Simulation summary

| Formula | Symmetry | Case | Functional | Remark | Result |
|---|---|---|---|---|---|
| amorphous InGaZnO4 (cooled at 270 K/ps) | - | O atom (bonded to 2 Ga and 1 Zn; 3.09 Å from the defect) at an O vacancy holding one H (charge +1; as H on metal; the missing O was bonded to 1 In, 1 Ga and 1 Zn; nearest metals Ga at 1.8 Å, Zn at 1.9 Å, In at 2.2 Å, Zn at 3.2 Å and Ga at 3.2 Å) | HSE06 on r²SCAN geometries | such values missed their lab check; a learned potential made the glass | ¹⁷O quadrupole coupling C_Q (eQV_zz/h) 4.00 MHz |
| AsPd5Tl | P4/mmm | geometry optimized at the r²SCAN level | r2SCAN meta-GGA | - | ballistic conductance per unit area across the (001) plane 0.259 ×10¹⁵ S/m²; ballistic conductance per unit area across the (100) plane 0.195 ×10¹⁵ S/m²; ballistic conductance per unit area across the (110) plane 0.210 ×10¹⁵ S/m²; ballistic conductance per unit area across the (101) plane 0.214 ×10¹⁵ S/m²; ballistic conductance per unit area across the (111) plane 0.215 ×10¹⁵ S/m² |